r2SCAN+U gives Rb<sub>2</sub>NiRhF<sub>6</sub> (space group I4/mmm) a volume of 14 Å³/atom.
r²SCAN gives Sc2Mn3Co (space group Cmcm) a plasma frequency of 2.24 eV, a rms Fermi velocity of 2.18 ×10⁵ m/s, a resistivity times mean free path of 23.5 ×10⁻¹⁶ Ω m², a lowest plasma frequency of 2.14 eV, a highest plasma frequency of 2.33 eV and a resistivity times mean free path along best axis of 22.2 ×10⁻¹⁶ Ω m².
r2SCAN+U gives K<sub>2</sub>MnPO<sub>3</sub>F<sub>4</sub> (space group P2<sub>1</sub>/c) a mean Bader charge (K) of 0.91 e, a mean Bader charge (Mn) of 2.01 e, a mean Bader charge (P) of 3.88 e, a mean Bader charge (O) of -1.52 e and a mean Bader charge (F) of -0.79 e.
r²SCAN predicts that AlB2-type MnB<sub>2</sub> (space group P6/mmm) has a reflectance (450 nm) of 46 %, a reflectance (550 nm) of 47 %, a reflectance (633 nm) of 51 % and a reflectance (650 nm) of 52 %.
r²SCAN predicts that CsTlRhF<sub>6</sub> (space group P312) has an electrons per atom (filled shells, Cs 5p) of 6.0, a band centre from the valence band top (filled shells, Cs 5p) of -6.52 eV, an electrons per atom (filled shells, Tl 6s) of 1.8, a band centre from the valence band top (filled shells, Tl 6s) of -2.76 eV, an electrons per atom (filled shells, Tl 6p) of 0.4 and a band centre from the valence band top (filled shells, Tl 6p) of -4.16 eV.
r²SCAN predicts that MgIrP (space group P21/c) has a states at the Fermi level of 0.13 per eV per atom.
r2SCAN shifted to the HSE06 gap gives MgPtNpO<sub>6</sub> (space group P-31c) an onset of direct absorption at 1 per μm of 3.40 eV, a theoretical onset above band gap of 0.29 eV, an onset of direct absorption at 10 per μm of 3.52 eV, a direct absorption at 589 nm of 0.00 per μm and an efficiency of an ideal solar cell 0.5 μm thick by direct absorption of 1.7 %.
r²SCAN predicts that ScNb<sub>4</sub>C<sub>4</sub> (space group I4/m) has a quadrupole coupling size (Nb) of 45.4 MHz, a highest NQR line (Nb) of 7.57 MHz, a field gradient Vzz (C) of -0.82 ×10²¹ V/m² and a field gradient's asymmetry (C) of 0.15.